DFT results

We ran transition-state theory on rev-vdW-DF2//r²SCAN+rVV10 (no better than guessing on published processes) on the initial uptake of tetrakis(ethylmethylamido)hafnium with no inhibitor on Si(100)-(2×1) with Cl-Si-Si-Cl dimers versus OH-terminated amorphous SiO2 (4.1 groups/nm²) (P_prec = 10 Pa) (remark: this method missed its lab check on sticking probabilities; first steps on ideal surfaces, not a film's selectivity; one patch of a glass that a learned potential made; the limits are for a further step that takes 1 s or no time; the slab has a lower form; this approach missed its lab check on selectivity; uptake on Cl-terminated Si is rough; uptake on SiO2 may be too high) and found that its lower limit of log10 of the uptake rate on Cl-terminated Si over that on SiO2 (150 °C) is -41.7, its lower limit of log10 of the uptake rate on Cl-terminated Si over that on SiO2 (250 °C) is -38.0, its lower limit of log10 of the uptake rate on Cl-terminated Si over that on SiO2 (350 °C) is -35.7, its upper limit of log10 of the uptake rate on Cl-terminated Si over that on SiO2 (150 °C) is -17.9, its upper limit of log10 of the uptake rate on Cl-terminated Si over that on SiO2 (250 °C) is -16.2 and its upper limit of log10 of the uptake rate on Cl-terminated Si over that on SiO2 (350 °C) is -15.0.